Simulation summary

Compound & Symmetry & Theory & Calculated fundamental gap including spin–orbit effects [eV] \\
\hline
Hf2TiZn3 & P4/mmm & DFT (r2SCAN) & 0.00 \\